1. ZrMgY2O6 (P21/c), valence-band holes: HSE06 + spin-orbit coupling Seebeck coefficient at 900 K (doping 1e+18 per cm³) 817 μV/K, Seebeck coefficient at 900 K (doping 1e+19 per cm³) 619 μV/K, Seebeck coefficient at 900 K (doping 1e+20 per cm³) 422 μV/K, Seebeck coefficient at 900 K (doping 1e+21 per cm³) 230 μV/K
2. Sr6CdSnB6O18 (R-3), valence-band holes: r2SCAN + spin-orbit coupling (remark: The holes are so heavy that they may hop rather than move in bands, which the calculation assumes) Seebeck coefficient at 900 K (doping 1e+18 per cm³) 848 μV/K, Seebeck coefficient at 900 K (doping 1e+19 per cm³) 649 μV/K, Seebeck coefficient at 900 K (doping 1e+20 per cm³) 451 μV/K, Seebeck coefficient at 900 K (doping 1e+21 per cm³) 251 μV/K
3. GaNi2Zr2Sb (I-42d), electron transport: HSE06 + spin-orbit coupling Seebeck coefficient at 900 K (doping 1e+18 per cm³) -273 μV/K, Seebeck coefficient at 900 K (doping 1e+19 per cm³) -409 μV/K, Seebeck coefficient at 900 K (doping 1e+20 per cm³) -282 μV/K, Seebeck coefficient at 900 K (doping 1e+21 per cm³) -111 μV/K
4. BaIn (Cmcm), electrons: HSE06 + spin-orbit coupling Seebeck coefficient at 900 K (doping 1e+18 per cm³) -10 μV/K, Seebeck coefficient at 900 K (doping 1e+19 per cm³) -10 μV/K, Seebeck coefficient at 900 K (doping 1e+20 per cm³) -11 μV/K, Seebeck coefficient at 900 K (doping 1e+21 per cm³) -28 μV/K
5. scandium thiophosphate (P-1), electron transport: r2SCAN + spin-orbit coupling Seebeck coefficient at 900 K (doping 1e+18 per cm³) -705 μV/K, Seebeck coefficient at 900 K (doping 1e+19 per cm³) -507 μV/K, Seebeck coefficient at 900 K (doping 1e+20 per cm³) -309 μV/K, Seebeck coefficient at 900 K (doping 1e+21 per cm³) -122 μV/K
6. cubic MoZnSr2O6, valence-band holes: HSE06 + spin-orbit coupling Seebeck coefficient at 900 K (doping 1e+18 per cm³) 851 μV/K, Seebeck coefficient at 900 K (doping 1e+19 per cm³) 652 μV/K, Seebeck coefficient at 900 K (doping 1e+20 per cm³) 454 μV/K, Seebeck coefficient at 900 K (doping 1e+21 per cm³) 258 μV/K
7. alpha-sodium hexafluoroarsenate(V), valence-band holes: HSE06 + spin-orbit coupling (remark: The holes are so heavy that they may hop rather than move in bands, which the calculation assumes) Seebeck coefficient at 900 K (doping 1e+18 per cm³) 988 μV/K, Seebeck coefficient at 900 K (doping 1e+19 per cm³) 791 μV/K, Seebeck coefficient at 900 K (doping 1e+20 per cm³) 593 μV/K, Seebeck coefficient at 900 K (doping 1e+21 per cm³) 394 μV/K
8. Sn2AgLi2 (I41/amd), valence-band holes: r2SCAN + spin-orbit coupling (remark: The undoped crystal's own electrons and holes change the coefficient by 10 μV/K or more up to 10²¹ per cm³ at 300 K, up to 10²¹ at 600 K and up to 10²¹ at 900 K, and the second set's often at heavier doping and lower temperature too. Those values hang on the overlap, and on giving electrons and holes the same relaxation time. r2SCAN can close a real gap) Seebeck coefficient at 900 K (doping 1e+18 per cm³) 14 μV/K, Seebeck coefficient at 900 K (doping 1e+19 per cm³) 14 μV/K, Seebeck coefficient at 900 K (doping 1e+20 per cm³) 14 μV/K, Seebeck coefficient at 900 K (doping 1e+21 per cm³) 13 μV/K
9. V4SrCs2O12 (P4/mmm), valence-band holes: r2SCAN + spin-orbit coupling Seebeck coefficient at 900 K (doping 1e+18 per cm³) 792 μV/K, Seebeck coefficient at 900 K (doping 1e+19 per cm³) 594 μV/K, Seebeck coefficient at 900 K (doping 1e+20 per cm³) 396 μV/K, Seebeck coefficient at 900 K (doping 1e+21 per cm³) 206 μV/K
10. PdSe2O5 (C2/c), holes: r2SCAN + spin-orbit coupling (remark: The undoped crystal's own electrons and holes change the coefficient by 10 μV/K or more up to 10¹⁸ per cm³ at 900 K, and the second set's often at heavier doping and lower temperature too. Those values hang on the gap, and on giving electrons and holes the same relaxation time. r2SCAN usually makes a gap too narrow. HSE06 gives these bands a gap of 2.84 eV) Seebeck coefficient at 900 K (doping 1e+18 per cm³) 489 μV/K, Seebeck coefficient at 900 K (doping 1e+19 per cm³) 576 μV/K, Seebeck coefficient at 900 K (doping 1e+20 per cm³) 382 μV/K, Seebeck coefficient at 900 K (doping 1e+21 per cm³) 179 μV/K
11. arsenopyrite-type RuSbTe (P21/c), electron transport: r2SCAN + spin-orbit coupling (remark: The undoped crystal's own electrons and holes change the coefficient by 10 μV/K or more up to 10¹⁸ per cm³ at 600 K and up to 10¹⁹ at 900 K, and the second set's often at heavier doping and lower temperature too. Those values, of which some even have their sign reversed, hang on the gap, and on giving electrons and holes the same relaxation time. r2SCAN usually makes a gap too narrow. HSE06 gives these bands a gap of 1.05 eV) Seebeck coefficient at 900 K (doping 1e+18 per cm³) 50 μV/K, Seebeck coefficient at 900 K (doping 1e+19 per cm³) -276 μV/K, Seebeck coefficient at 900 K (doping 1e+20 per cm³) -398 μV/K, Seebeck coefficient at 900 K (doping 1e+21 per cm³) -212 μV/K
12. ZnH2Se2O8 (P21/c), electron transport: r2SCAN + spin-orbit coupling Seebeck coefficient at 900 K (doping 1e+18 per cm³) -559 μV/K, Seebeck coefficient at 900 K (doping 1e+19 per cm³) -362 μV/K, Seebeck coefficient at 900 K (doping 1e+20 per cm³) -177 μV/K
13. niobium(IV) oxide (P21/c), valence-band holes: r2SCAN + spin-orbit coupling (remark: The undoped crystal's own electrons and holes change the coefficient by 10 μV/K or more up to 10¹⁸ per cm³ at 300 K, up to 10²⁰ at 600 K and up to 10²¹ at 900 K, and the second set's often at heavier doping and lower temperature too. Those values, of which some even have their sign reversed, hang on the gap, and on giving electrons and holes the same relaxation time. r2SCAN usually makes a gap too narrow. HSE06 gives these bands a gap of 0.99 eV) Seebeck coefficient at 900 K (doping 1e+18 per cm³) -148 μV/K, Seebeck coefficient at 900 K (doping 1e+19 per cm³) -143 μV/K, Seebeck coefficient at 900 K (doping 1e+20 per cm³) -86 μV/K, Seebeck coefficient at 900 K (doping 1e+21 per cm³) 182 μV/K
14. TaKB2O6 (Pmn21), valence-band holes: HSE06 + spin-orbit coupling Seebeck coefficient at 900 K (doping 1e+18 per cm³) 794 μV/K, Seebeck coefficient at 900 K (doping 1e+19 per cm³) 596 μV/K, Seebeck coefficient at 900 K (doping 1e+20 per cm³) 398 μV/K, Seebeck coefficient at 900 K (doping 1e+21 per cm³) 198 μV/K
15. potassium aluminum tetrafluoride (P4/mmm), electron transport: r2SCAN + spin-orbit coupling Seebeck coefficient at 900 K (doping 1e+18 per cm³) -560 μV/K, Seebeck coefficient at 900 K (doping 1e+19 per cm³) -363 μV/K, Seebeck coefficient at 900 K (doping 1e+20 per cm³) -177 μV/K
16. IrSF (P3m1), holes: r2SCAN + spin-orbit coupling (remark: The undoped crystal's own electrons and holes change the coefficient by 10 μV/K or more up to 10¹⁸ per cm³ at 900 K, and the second set's often at heavier doping and lower temperature too. Those values hang on the gap, and on giving electrons and holes the same relaxation time. r2SCAN usually makes a gap too narrow. HSE06 gives these bands a gap of 1.90 eV) Seebeck coefficient at 900 K (doping 1e+18 per cm³) 561 μV/K, Seebeck coefficient at 900 K (doping 1e+19 per cm³) 492 μV/K, Seebeck coefficient at 900 K (doping 1e+20 per cm³) 299 μV/K, Seebeck coefficient at 900 K (doping 1e+21 per cm³) 134 μV/K
17. CdBeGe2P4 (I-4), electron transport: r2SCAN + spin-orbit coupling Seebeck coefficient at 900 K (doping 1e+18 per cm³) -655 μV/K, Seebeck coefficient at 900 K (doping 1e+19 per cm³) -461 μV/K, Seebeck coefficient at 900 K (doping 1e+20 per cm³) -280 μV/K, Seebeck coefficient at 900 K (doping 1e+21 per cm³) -150 μV/K
18. rock-salt potassium fluoride, electron transport: r2SCAN + spin-orbit coupling Seebeck coefficient at 900 K (doping 1e+18 per cm³) -559 μV/K, Seebeck coefficient at 900 K (doping 1e+19 per cm³) -362 μV/K, Seebeck coefficient at 900 K (doping 1e+20 per cm³) -176 μV/K
19. In3Cs2 (I4/mmm), electron transport: r2SCAN + spin-orbit coupling (remark: The undoped crystal's own electrons and holes change the coefficient by 10 μV/K or more up to 10¹⁹ per cm³ at 300 K, up to 10¹⁹ at 600 K and up to 10²⁰ at 900 K, and the second set's often at heavier doping and lower temperature too. Those values hang on the gap, and on giving electrons and holes the same relaxation time. r2SCAN can close a real gap. HSE06 gives these bands a gap of 0.16 eV) Seebeck coefficient at 900 K (doping 1e+18 per cm³) -75 μV/K, Seebeck coefficient at 900 K (doping 1e+19 per cm³) -79 μV/K, Seebeck coefficient at 900 K (doping 1e+20 per cm³) -94 μV/K, Seebeck coefficient at 900 K (doping 1e+21 per cm³) -57 μV/K
20. SnAg2BaS4 (I222), valence-band holes: r2SCAN + spin-orbit coupling (remark: The undoped crystal's own electrons and holes change the coefficient by 10 μV/K or more up to 10¹⁸ per cm³ at 900 K, and the second set's often at heavier doping and lower temperature too. Those values hang on the gap, and on giving electrons and holes the same relaxation time. r2SCAN usually makes a gap too narrow. HSE06 gives these bands a gap of 1.38 eV) Seebeck coefficient at 900 K (doping 1e+18 per cm³) 480 μV/K, Seebeck coefficient at 900 K (doping 1e+19 per cm³) 355 μV/K, Seebeck coefficient at 900 K (doping 1e+20 per cm³) 172 μV/K
21. Ag2Cr2O7 (P-1), electrons: HSE06 + spin-orbit coupling Seebeck coefficient at 900 K (doping 1e+18 per cm³) -808 μV/K, Seebeck coefficient at 900 K (doping 1e+19 per cm³) -610 μV/K, Seebeck coefficient at 900 K (doping 1e+20 per cm³) -411 μV/K, Seebeck coefficient at 900 K (doping 1e+21 per cm³) -213 μV/K
22. BT4 (Pmmn), electron transport: HSE06 + spin-orbit coupling Seebeck coefficient at 900 K (doping 1e+18 per cm³) -772 μV/K, Seebeck coefficient at 900 K (doping 1e+19 per cm³) -574 μV/K, Seebeck coefficient at 900 K (doping 1e+20 per cm³) -377 μV/K, Seebeck coefficient at 900 K (doping 1e+21 per cm³) -192 μV/K
23. AgNa3S2 (Ibam), electron transport: r2SCAN + spin-orbit coupling Seebeck coefficient at 900 K (doping 1e+18 per cm³) -527 μV/K, Seebeck coefficient at 900 K (doping 1e+19 per cm³) -330 μV/K, Seebeck coefficient at 900 K (doping 1e+20 per cm³) -151 μV/K
24. MgAl10O16 (R3m), electrons: HSE06 + spin-orbit coupling Seebeck coefficient at 900 K (doping 1e+18 per cm³) -518 μV/K, Seebeck coefficient at 900 K (doping 1e+19 per cm³) -322 μV/K, Seebeck coefficient at 900 K (doping 1e+20 per cm³) -143 μV/K